DFT results

When a single gas-phase pair of neutral Se and La atoms (lowest-lying state found, measured from the free-atom dissociation limit) is calculated with scalar-relativistic MP2 (remark: not checked against measurements), the interaction energy (1 Å apart) is 229.4 eV, the interaction energy (1.1 Å apart) is 154.8 eV, the interaction energy (1.2 Å apart) is 105.1 eV, the interaction energy (1.3 Å apart) is 70.94 eV, the interaction energy (1.4 Å apart) is 47.49 eV and the interaction energy (1.6 Å apart) is 19.29 eV.
We ran r2SCAN+rVV10//rev-vdW-DF2 on cyclo[CH2CH2CH2CHCH] adsorbed on Ni-terminated δ-Ni2Si(100) (axes b < a < c) (remark: the same calculation in rev-vdW-DF2 missed its lab check) and found that its adsorption energy (negative if bound) is -1.78 eV and its formation energy (against CH4(g) and H2(g)) is 3.65 eV.
When Ni(CH3CH(CH2)CH3)(tmeda)Cl adsorbed on Al/Ni-terminated NiAl(110) (tmeda: tetramethylethylenediamine) is calculated with rev-vdW-DF2 (remark: this method missed its lab check), the formation energy (against Ni(s), CH4(g), NH3(g), HCl(g) and H2(g)) is 6.96 eV.
When vacancy-assisted Cu migration in AlRu (Pm-3m, No. 221) (substituting for Al, as a complex with a vacant Al site) is calculated with RPBE on r2SCAN geometries (remark: not checked against measurements; a structure wasn't relaxed in its final electronic state; the vacancy wasn't relaxed in its final electronic state), the solute-vacancy binding energy (positive if they attract) is 0.19 eV.
When gaseous InH(OEt)⁺ (singlet, cation of: ethoxohydridoindium) is calculated with ωB97X-D3(BJ), the zero-point energy is 2.092 eV.
When trivalent Si center back-bonded to two N atoms and one O atom near the Si(001)/Si4O5N2 interface (1.9 Å into the amorphous Si4O5N2 from interface 1, total charge 0, reaction: Si-H + NH3 → Si-NH2 + H2) is calculated with RPBE + transition-state theory with a kT/h prefactor (remark: one path at one site in one model; a route with other bond changes is lower; an end point may not be fully relaxed; more than one step, with one saddle converged; not checked against measurements), the log10 of the zero-point-corrected reverse rate per second (at 125 °C) is -20.4 and the log10 of the zero-point-corrected reverse rate per second (at 400 °C) is -6.6.
When interstitial Ag (Ag(i)) in GaN (M_tot = 1 μ_B at q = +2, M_tot = 0 μ_B at q = +1) is calculated with DFT-HSE06 (remark: such energies were too low in their lab check), the vertical emission energy if radiative (electron capture at charge +2) is 2.47 eV and the vertical photoionization energy (hole release from charge +2) is 0.75 eV.
When a single gas-phase pair of neutral Pd and Sn atoms (lowest-lying state found, measured from the free-atom dissociation limit) is calculated with scalar-relativistic ωB97M-V (remark: not checked against measurements), the interaction energy (1.4 Å apart) is 44.75 eV, the interaction energy (1.5 Å apart) is 27.92 eV, the interaction energy (1.6 Å apart) is 16.97 eV, the interaction energy (1.8 Å apart) is 5.066 eV, the interaction energy (2 Å apart) is 0.239 eV and the interaction energy (2.2 Å apart) is -1.479 eV.
When wet-chemical oxidation of the Ge–Ge bond in the germanium model GeH2F-GeH3 with aqueous H2O2 as the oxidant (stepwise oxidative pathway, 1 M etchant, 3 added explicit waters) is calculated with ωB97M-V/C-PCM//B3LYP-D4 (remark: this method missed its lab check; ωB97M-V's barriers for Ge and SiGe are far above those from measured etch rates), the Gibbs energy barrier at 25 °C (largest rise from the reactants or any minimum reached first) is 130.3 kJ/mol and the log10 of the Eyring rate per bond in s⁻¹ (25 °C, 1 mol/L of etchant) is -10.0.
When SF3Br → SF2Br + F (gas phase) is calculated with r2SCAN-D4//ωB97X-D3(BJ) (remark: not checked against measurements), the bond dissociation energy at 0 K is 3.65 eV.
When the dissociation of adsorbed CH3CH2CH3 into adsorbed CH3CH2CH2 and H on the Al/Co-terminated CoAl(110) surface is calculated with optB88-vdW//rev-vdW-DF2 (remark: not checked against measurements), the reaction energy (each species adsorbed separately) is -0.06 eV.
When gaseous Se(NH2)2 (name: diamidoselenium) is calculated with ωB97M-V//ωB97X-D3(BJ) (remark: not checked against measurements), the vertical ionization energy is 8.87 eV and the adiabatic ionization energy is 8.01 eV.
We ran RPBE + a Boltzmann size-effect model on C15 Mo2Hf (orientation-averaged, single crystal, diffuse surface scattering (p = 0)) (remark: not checked against measurements; its bulk resistivity comes from a calculation that missed its lab check) and found that its square-wire resistivity at 295 K (5 nm wide) is 36.7 μΩ cm, its square-wire resistivity at 295 K (10 nm wide) is 24.6 μΩ cm, its square-wire resistivity at 295 K (20 nm wide) is 18.4 μΩ cm and its square-wire resistivity at 295 K (50 nm wide) is 14.9 μΩ cm.
We ran LAK on r2SCAN geometries on an O atom (bonded to 2 In and 1 Zn; 3.14 Å from the defect) at an O vacancy holding one H (charge +1; as H on metal; the missing O was bonded to 2 In, 1 Ga and 1 Zn; nearest metals In at 2.0 Å, In at 2.2 Å, Ga at 2.3 Å, Zn at 2.9 Å and Ga at 3.3 Å) in amorphous 3:1:2 indium-gallium-zinc oxide (remark: such values missed their lab check; a learned potential made the glass) and found that its quadrupole coupling C_Q of ¹⁷O is 3.65 MHz.
We ran DFT (LDA) on ZrO2 (polar orthorhombic Pca2₁) doped with Ca on 3.12% of the cation sublattice and charge-balanced by vacancies on 1.56% of O sites ((001)-oriented film at -2% epitaxial strain, biaxial, one Zr31CaO63 special quasirandom structure, uniform switching through the t-phase) (remark: the same calculation in r2SCAN+rVV10 missed its lab check; real films switch at far lower fields) and found that its intrinsic coercive field from the path's steepest slope (forward) is 9.1 MV/cm and its intrinsic coercive field from the path's steepest slope (backward) is 8.7 MV/cm.
We ran optB88-vdW//rev-vdW-DF2 on the reaction Mo((CH3)3CN)2(N(CH3)2)2* → Mo((CH3)3CN)2(N(CH3)2)* + N(CH3)2* on Mo(110) precovered with 3.4 N(CH3)2 per nm² (surface cell area 1.75 nm²) (remark: the same calculation in rev-vdW-DF2 missed its lab check on clean surfaces' barriers) and found that its activation barrier from the adsorbed reactant is 1.13 eV and its energy of the transition state relative to the gas-phase reactant is 0.22 eV.
We ran transition-state theory on HSE06-D3(BJ)//r2SCAN+rVV10 with a CCSD(T) cluster correction on the reaction Si2H6(g) → Si2H5* + H* (dissociative adsorption) at two bonded surface atoms (bare Si and bare Si) on Si(110) surface with all other surface sites capped by H (1.25 nm² surface cell) (remark: r2SCAN+rVV10 missed its lab check on barriers) and found that its log10 of the rate constant of crossing the barrier in s⁻¹ (from the adsorbed state, 800 °C) is 10.4 and its log10 of the rate constant of crossing the barrier in s⁻¹ (from the adsorbed state, 1000 °C) is 10.7.
When an intermediate of the gas-phase silylation RhCl(CO)2 + SiH4 → Rh(SiH3)(CO)2 + HCl (singlet, whose only reacting bonds are the old Rh-Cl and the new Rh-Si, off the path) is calculated with ωB97X-D3(BJ), the Rh-Cl distance (bond that the reaction breaks) is 2.33 Å, the Rh-Cl Mayer bond order (bond that the reaction breaks) is 0.89, the H-Si distance (bond that the reaction breaks) is 1.99 Å, the H-Si Mayer bond order (bond that the reaction breaks) is 0.22, the Rh-Si distance (bond that the reaction forms) is 2.32 Å and the Rh-Si Mayer bond order (bond that the reaction forms) is 0.93.
We ran transition-state theory on optB88-vdW//r2SCAN+rVV10 on the reaction AlMe3 → AlMe2* + Me* (AlMe3 = trimethylaluminium) on clean TiN (100) facet (1.16 nm² surface unit cell, gas-phase pressure of 10 Pa) (remark: r2SCAN+rVV10 missed its lab check on sticking probabilities; the product can fall back, so it assumes a further step that takes 1 s; with estimated vibrations) and found that its log10 of the net rate per site in s⁻¹, ignoring competing reactions (150 °C) is -12.6, its log10 of the net rate per site in s⁻¹, ignoring competing reactions (250 °C) is -10.3, its log10 of the net rate per site in s⁻¹, ignoring competing reactions (350 °C) is -9.3 and its log10 of the net rate per site in s⁻¹, ignoring competing reactions (450 °C) is -10.0.
When the reaction Mg* + pyridine(g) → Mg(py)* (py = pyridine) at a top Mg atom (originally bonded to 5 Cl) on (10-14) surface of MgCl2 (1.56 nm² surface cell) is calculated with rev-vdW-DF2//r2SCAN+rVV10 (remark: not checked against measurements), the reaction energy of the ligand's uptake is -1.17 eV.
We ran RPBE on rescaled rev-vdW-DF2 geometries on inward diffusion of H at the Ir(111) surface (the most weakly bound atom of an adsorbed layer of 15.5 H atoms/nm² (9 per cell), with the others left on the surface, from its most stable site on the surface to that up to 2.15 Å deep) (remark: not checked against measurements; a lower route may have been missed) and found that its overall barrier (without zero-point energy) is 0.99 eV.
When gaseous SiF (name: fluorosilylidyne radical) is calculated with binary-encounter-Bethe (BEB) theory on Hartree-Fock orbitals with an ωB97M-V threshold (remark: not checked against measurements), the total electron-impact ionization cross section at 8 eV is 0.156 Å², the total electron-impact ionization cross section at 10 eV is 0.573 Å², the total electron-impact ionization cross section at 12 eV is 0.928 Å², the total electron-impact ionization cross section at 15 eV is 1.53 Å², the total electron-impact ionization cross section at 20 eV is 2.39 Å² and the total electron-impact ionization cross section at 30 eV is 3.61 Å².
When an added O atom (bonded to 1 Hf at 2.00 Å and 2 W at 2.03 to 2.09 Å; 1.5 Å into the monoclinic HfO2(010) from the electrode's outer plane) at interstitial O (1.5 Å into the monoclinic HfO2(010) from the electrode's outer plane) in a stack of monoclinic HfO2(010) sandwiched between W(110) electrodes with 5.6 additional O atoms/nm² is calculated with LAK ΔSCF on r2SCAN geometries (remark: atoms' shifts narrowly missed their lab check; one small model of the interface; the shift's zero is unsure by a few tenths of an eV), the core-level O 1s binding-energy shift (relative to the mean line 3 to 5.5 Å from the metal in the monoclinic HfO2(010) without the defect) is -0.82 eV.
We ran DFT-r2SCAN on a Ga atom (bonded to 5 O at 1.87 to 2.16 Å) in Ga2O3 (amorphous) (quenched, defect-free, sample ID 1) (remark: such values missed their lab check; a learned potential made the glass; the sign means little, as η is near 1) and found that its quadrupole coupling C_Q of ⁷¹Ga is 17.4 MHz and its field-gradient asymmetry η is 0.95.